Crystal, Symmetry, System, Method, Result
Fe₃Co₂PtNi₆, "Pmm2, orthorhombic", "point defect Ni(Fe)× (next to 2 Co and 10 Ni), 48-atom cell", r2SCAN+rVV10, average DOS within approximately ±0.4 eV of the Fermi level 0.619 states/eV per atom; spin polarisation near the Fermi level -54.25 %; cell spin magnetic moment 66.73 μ_B; maximum atom-resolved spin moment 3.180 μ_B
Hf₂Ir₂CoNiGa₂, "P4̄m2, tetragonal", -, DFT (PBEsol), average DOS within approximately ±0.4 eV of the Fermi level 0.536 states/eV per atom; spin polarisation near the Fermi level 8.75 %; maximum atom-resolved spin moment 1.027 μ_B
ZrV4Ru5, P4/mmm, -, r2SCAN meta-GGA, average DOS within approximately ±0.4 eV of the Fermi level 1.067 states/eV per atom
La₈Pt₂Se₂TeS₃, "C2/m, monoclinic", -, HSE06 hybrid DFT, average DOS within approximately ±0.4 eV of the Fermi level 0.527 states/eV per atom